Ag2CoNiAl4 in P4mm, on the lattice of Ru2CoNiAl4 | rVV10 | net magnetization 0.08 μB/atom
ZrTaSi in I4/mmm | GAM | average DOS within approximately ±0.2 eV of the Fermi level 0.420 states/eV per atom